1. La3 Pt1 Si3 (C2/m): r2SCAN meta-GGA net spin moment 0.00 μB per atom
2. Na2LaPrS4 (P2/m): r2SCAN+rVV10 me* (18° from [001]) 0.59 m_0, me* along b 0.60 m_0, electron effective mass at 18° from the normal to the bc plane 0.69 m_0
3. Bi1 Pd1 Pt2 (Imma): r2SCAN meta-GGA ε″ (interband, 0.5 eV) 48, ε″ (interband, 0.75 eV) 42, ε″ (interband, 1 eV) 42, ε″ (interband, 1.25 eV) 40, ε″ (interband, 1.5 eV) 36, ε″ (interband, 2 eV) 31
4. C6H12CaO12S2 (P-1): r2SCAN+rVV10 compression modulus 23 GPa
5. ordered ScAs0.8P0.2 (I4/m): r2SCAN meta-GGA average Bader volume of Sc 10.9 Å^3, average Bader volume of As 29.6 Å^3, average Bader volume of P 28.4 Å^3
6. Cr1 O12 Te1 W2 (P1): r2SCAN meta-GGA calculated band gap 2.04 eV
7. Ca2 H7 K3 (I4/mmm): r2SCAN shifted to the HSE06 gap refractive index n (λ → ∞) 1.63, clamped-ion dielectric permittivity ε(∞) 2.67, n at 589 nm 1.68, optical birefringence (λ → ∞) 0.009, 589 nm birefringence 0.012, Abbe number (νd) 20
8. orthorhombic perovskite ScAlO3: r2SCAN meta-GGA electron effective mass along the a axis 2.2 m_0, electron m* (∥ c) 2.9 m_0, me* along b 43 m_0
9. CrVO4-type TiPO4: r2SCAN+U E_above_hull 0.0 meV per atom, mass per unit volume 3.50 g cm⁻³
10. LaHfCu (P4/nmm): r2SCAN meta-GGA stiffness matrix element C11 110 GPa, stiffness matrix element C12 30.4 GPa, stiffness matrix element C13 48.7 GPa, stiffness matrix element C33 89.9 GPa, stiffness matrix element C44 24.1 GPa, stiffness matrix element C66 43.1 GPa
11. Ba2MgGa7 (P-4m2): r2SCAN meta-GGA shortest Ga–Ga distance 2.62 angstrom, minimum Mg–Ga interatomic distance 2.74 angstrom, minimum Ba–Ga interatomic distance 3.46 angstrom
12. Cs1 Ga1 H1 Sb1 (P3m1): HSE06 hybrid DFT calculated band gap 1.35 eV
13. Cr1 Hg1 O6 Pu1 (C2/c): r2SCAN+U formation enthalpy -1.84 eV per atom
14. PrAuSb2 (P4/nmm): r2SCAN+rVV10 average Bader volume of Pr 21.1 Å^3, average Bader volume of Au 22.2 Å^3, average Bader volume of Sb 29.2 Å^3
15. Pd1 Rh1 Sn1 Y1 (F-43m): r2SCAN meta-GGA (remark: metallic, and in good metals electrons carry most of the heat) Pugh's ductility index (B/G) 4.09, longitudinal sound velocity 4.33 km/s, transverse speed of sound 1.86 km/s, mean sound velocity vm 2.10 km/s, Debye temperature (ΘD) 236 K, κ_min 0.64 W/m·K
16. O9 Rh1 V3 (C2/c): r2SCAN meta-GGA compression modulus 46 GPa
17. Ag1 Mo1 Pd6 (P4/mmm): r2SCAN meta-GGA ⟨q_Bader⟩(Mo) 1.12 e, ⟨q_Bader⟩(Pd) -0.20 e, ⟨q_Bader⟩(Ag) 0.09 e
18. CaGe2NbO7 (C2): r2SCAN meta-GGA spin splitting between the valence band edges 3.65 eV, energy of the other spin channel's band edge above the conduction band minimum 0.36 eV
19. Mg1 N2 Th1 (Pnma): r2SCAN meta-GGA formation enthalpy -1.46 eV per atom
20. Al3 Cu1 Pt4 Y2 (P-4m2): r2SCAN meta-GGA unscreened intraband plasma energy 4.19 eV, minimum unscreened plasma energy over polarizations 3.11 eV, first (lowest) plasmon energy 15.74 eV, −ε1/ε2 at 633 nm 0.55, percentage of solar radiation absorbed by an opaque slab 37 %, visible transmittance T_vis at a film thickness of 10 nm 33 %
21. N5 Zr8 (P-4m2): r2SCAN meta-GGA (remark: metallic, and in good metals electrons carry most of the heat) electronic thermal conductivity from the Wiedemann–Franz law at room temperature 13 W/m·K, Pugh's ductility index (B/G) 2.25, longitudinal sound velocity 6.71 km/s, transverse speed of sound 3.55 km/s, mean sound velocity vm 3.96 km/s, Debye temperature (ΘD) 479 K, κ_min 1.3 W/m·K
22. Y2Mg7 (R-3m): r2SCAN meta-GGA G-modulus 27.7 GPa, modulus of elasticity 68.1 GPa, Poisson ratio (ν) 0.23, mass per unit volume 2.53 g cm⁻³, modulus of hydrostatic compression 42.2 GPa, universal anisotropy index A^U 0.02
23. Hf1 O8 P2 Sr1 (C2/m): r2SCAN meta-GGA electron density-of-states effective mass 2.3 m_0, conduction band effective density of states Nc at room temperature 9e+19 per cm³, energy offset of the second conduction band from the first 0.37 eV, hole effective mass mh* 4.1 m_0, density-of-states mass md* for holes 8.0 m_0, effective DOS Nv (T = 300 K) 5.7e+20 per cm³
24. C8H2O4Br4 (C2/m): r2SCAN+rVV10 hole effective mass along a direction 14° from [10−1] 2.1 m_0, b-axis hole mass mh,b 5.9 m_0, m* of holes at 21° from the normal to (001) 7.8 m_0